Simulation summary

amorphous InGaZnO4 quenched at 3 K/ps, Zn atom (bonded to 5 O; to 4 O without the defect; 2.82 Å from the defect) at interstitial H (charge +1; as a hydroxyl; nearest metals Ga at 2.5 Å, Zn at 2.7 Å, Zn at 2.7 Å, In at 2.8 Å and Zn at 2.8 Å) | HSE06 on r2SCAN geometries (remark: such values missed their lab check; a learned potential made the glass) | ⁶⁷Zn NMR quadrupolar coupling parameter C_Q 33.0 MHz